Calculated properties

formula & system & functional & closest bonding distance of adsorbate O to surface Cu [Å] & maximum change in C–O bond length upon adsorption [Å] & maximum change in C–H bond length upon adsorption [Å] \\
\hline
OCH3 adsorbed on bare Cu(111) & coverage 1.14 per nm², intact & r²SCAN+rVV10 & 2.00 & 0.070 & -0.016 \\